* O vacancy near the interface of HfO2/SiO2 on Si(001) (model 2), 2.6 Å into the amorphous SiO2 from interface 1, the upper (001) face of Si against SiO2, total charge 0, reaction: Si-Si + H2O → Si-OH + H-Si: r2SCAN meta-GGA (remark: one path at one site in one model; may include a change elsewhere in the stack; not checked against measurements) initial-state energy on the reaction path, measured from the bare neutral site and isolated H2O -0.24 eV, relative energy of the transition state (zero: separated neutral site and H2O gas molecule) 0.71 eV, energy of the reaction-path end point relative to the neutral site and H2O at infinite separation -2.75 eV